First-principles data

Compound; Symmetry; Case; Functional; Remark; Result
diamond cubic Si; Fd-3m; In on Si's site next to interstitial O, charge 0, spin 1/2, about Cs symmetry, nucleus: Si with 3 Si at 2.32 to 2.35 Å and 1 In at 2.53 Å, 3.79 Å from the atom with the most spin; HSE06 hybrid DFT; -; "local spin population from Voronoi analysis 0.131 electrons; s-orbital spin population in the atom's PAW sphere 0.006 electrons; atomic p spin population ρ_p (PAW sphere) 0.051 electrons; N_d↑ − N_d↓ in the atom's PAW sphere 0.002 electrons"
gallium(III) nitride; -; pair made of a vacant gallium site and fluorine in an interstitial position, charge +1, spin 3/2, about C3v symmetry, nucleus: F with 1 N at 1.46 Å, part of the defect, 2.58 Å from the atom with the most spin; r²SCAN on HSE06 geometries; "a state with opposed spins is lower; the ground state is unsure"; local spin population from Voronoi analysis 0.072 electrons
InGaZnO4; P2/m; Mn on Ga's site, Ga and Zn ordered in rows, charge +2, spin 1, about Cs symmetry, nucleus: Mn with 5 O at 1.67 to 2.09 Å, part of the defect and with the most spin; HSE06 hybrid DFT; -; "local spin population from Voronoi analysis 2.049 electrons; s-orbital spin population in the atom's PAW sphere 0.012 electrons; atomic p spin population ρ_p (PAW sphere) 0.005 electrons; N_d↑ − N_d↓ in the atom's PAW sphere 2.017 electrons"
4H-carborundum; -; copper substituting for silicon, 4H polytype, charge +1, spin 1, on the hexagonal site of Si, about C1 symmetry, nucleus: Si with 4 C at 1.87 to 1.89 Å, 1.87 Å from the atom with the most spin; DD-PBE0 on HSE06 geometries; -; local spin population from Voronoi analysis 0.009 electrons
gallium(III) arsenide; -; vacant gallium site, charge -1, spin 1, about C3v symmetry, nucleus: Ga with 4 As at 2.45 to 2.46 Å, 4.86 Å from the atom with the most spin, mean of 3 alike; PBEsol on HSE06 geometries; probably depends on the cell's size; local spin population from Voronoi analysis 0.001 electrons
zincblende Si0.5Ge0.5; F-43m, no. 216; vacant germanium site, an ordered alloy, charge -1, spin 1/2, about Cs symmetry, nucleus: Si with 3 Ge at 2.42 to 2.46 Å, with the most spin; r²SCAN on HSE06 geometries; "a lower, rearranged state exists; the state is in doubt; the ground state is unsure"; local spin population from Voronoi analysis 0.255 electrons
low quartz (silicon dioxide); -; pair made of carbon substituting for oxygen and carbon substituting for oxygen, charge -1, spin 1/2, about C1 symmetry, nucleus: Si with 3 O at 1.62 to 1.64 Å and 1 C at 1.80 Å, 1.8 Å from the atom with the most spin; PBEsol on HSE06 geometries; -; local spin population from Voronoi analysis 0.030 electrons
o-hafnium dioxide; Pca21, no. 29; aluminum substituting for hafnium, charge 0, spin 1/2, about C1 symmetry, nucleus: Hf with 7 O at 2.01 to 2.44 Å, 2.44 Å from the atom with the most spin; PBEsol on HSE06 geometries; "a lower, rearranged state exists; the electron may be partly the host's own"; local spin population from Voronoi analysis -0.006 electrons
ordered Hf0.5Zr0.5O2; Pc, no. 7; lanthanum substituting for zirconium, polar orthorhombic phase, Hf and Zr in alternate (001) planes, charge +1, spin 1, about C1 symmetry, nucleus: Hf with 7 O at 2.02 to 2.27 Å, 7.73 Å from the atom with the most spin; PBEsol on HSE06 geometries; "a lower, rearranged state exists; the defect's images may have set the spin's place"; local spin population from Voronoi analysis 0.007 electrons
beta-trisilicon tetranitride; P63/m, no. 176; manganese substituting for silicon, charge 0, spin 3/2, about Cs symmetry, nucleus: Si with 4 N at 1.72 to 1.73 Å, 3.03 Å from the atom with the most spin; DD-PBE0 on HSE06 geometries; -; local spin population from Voronoi analysis 0.007 electrons
sinoite (disilicon dinitride oxide); -; pair made of an oxygen-on-nitrogen antisite defect and a vacant silicon site, charge 0, spin 1/2, about C1 symmetry, nucleus: Si with 1 O at 1.61 Å and 3 N at 1.69 to 1.79 Å, 2.51 Å from the atom with the most spin; HSE06 hybrid DFT; -; "local spin population from Voronoi analysis 0.012 electrons; s-orbital spin population in the atom's PAW sphere 0.001 electrons; atomic p spin population ρ_p (PAW sphere) 0.001 electrons; N_d↑ − N_d↓ in the atom's PAW sphere 0.005 electrons"
monoclinic ZrO2; P21/c; vacancy of O, charge +1, spin 1/2, on the O site with 3 Zr at a mean 2.09 Å, about C1 symmetry, nucleus: Zr with 6 O at 2.05 to 2.17 Å, 4.15 Å from the atom with the most spin; PBEsol on HSE06 geometries; -; local spin population from Voronoi analysis 0.175 electrons
beta-gallia; -; pair made of a native oxygen interstitial and a native oxygen interstitial, charge -1, spin 1/2, about Ci symmetry, nucleus: Ga with 5 O at 1.84 to 1.98 Å, 1.97 Å from the atom with the most spin, mean of 2 alike; r²SCAN on HSE06 geometries; this charge is never the stable one; local spin population from Voronoi analysis -0.004 electrons
anatase (titania); -; aluminum substituting for titanium, charge +1, spin 1, about Cs symmetry, nucleus: O with 3 Ti at 1.91 to 2.00 Å, 2.73 Å from the atom with the most spin, mean of 2 alike; r²SCAN on HSE06 geometries; a lower, rearranged state exists; local spin population from Voronoi analysis 0.042 electrons